First-principles data

## BaV3O8 in C2/m, +2% biaxial strain in the (001) plane, other dimensions held
GGA-PBEsol results
spin polarisation near the Fermi level: 77.20 %
largest spin moment on one atom: 0.810 μB
energy relative to the unstrained cell: 5.233 meV/atom
mean in-plane stress, positive in tension: 3.156 GPa

## ordered GdCuAl<sub>0.5</sub>Ga<sub>2.5</sub> in Amm2
HSE results
remark: doubtful
spin polarisation near the Fermi level: -5.26 %

## CsTiI<sub>3</sub> in P6<sub>3</sub>/mmc, +2% biaxial strain in the (10-10) plane
r²SCAN results
spin polarisation near the Fermi level: 99.94 %
largest spin moment on one atom: 1.369 μB

## LiUFe<sub>4</sub>As<sub>4</sub> in Cmmm
GGA-PBEsol results
spin polarisation near the Fermi level: 45.54 %
shear modulus (Hill average): 55.47 GPa
Young's modulus (Hill average): 146.7 GPa
Poisson's ratio (Hill average): 0.322
longitudinal speed of sound in a polycrystal: 4.948 km/s
transverse speed of sound in a polycrystal: 2.535 km/s

## HFeOSe in Pm
r²SCAN results
remark: doubtful
spin polarisation near the Fermi level: 13.39 %

## IrZrSr2O6 in C2/m, No. 12
GGA-PBEsol results
remark: doubtful: two programs disagree under PBEsol
spin polarisation near the Fermi level: -23.71 %

## Pt<sub>4</sub>Ni in I4/mmm
r²SCAN results
remark: doubtful
spin polarisation near the Fermi level: -26.12 %

## USb<sub>2</sub> in Pnma
GGA-PBEsol results
remark: doubtful: differences from other cells or methods may come from unequal k-meshes, smearings or other settings
spin polarisation near the Fermi level: 82.66 %

## Cs<sub>2</sub>KTiF<sub>6</sub> in Fm-3m, -2.25% biaxial strain in the (111) plane
rSCAN results
spin polarisation near the Fermi level: 100 %
largest spin moment on one atom: 0.896 μB

## SrEu4Ag5 in P4/mmm
r²SCAN results
spin polarisation near the Fermi level: 37.43 %
shear modulus (Hill average): 17.35 GPa
Young's modulus (Hill average): 45.04 GPa
elastic constant C11: 54.03 GPa
elastic constant C12: 29.98 GPa
elastic constant C13: 27.69 GPa

## UCo5Si3 in P4/mmm, +2.25% biaxial strain in the (001) plane, other dimensions held
GGA-PBEsol results
spin polarisation near the Fermi level: 34.00 %
energy relative to the unstrained cell: 3.748 meV/atom
mean in-plane stress, positive in tension: 7.759 GPa

## CsRbIrCl<sub>4</sub>Br<sub>2</sub> in I-4m2
GAM results
spin polarisation near the Fermi level: -91.37 %
largest spin moment on one atom: 0.606 μB